At the r2SCAN level, BaCa3Te4 [Cmmm] shows a theoretical band gap Eg of 1.90 eV. According to r2SCAN, tetragonal Ba2ScO3Cl [P4/nmm] has a static relative permittivity of 16.2.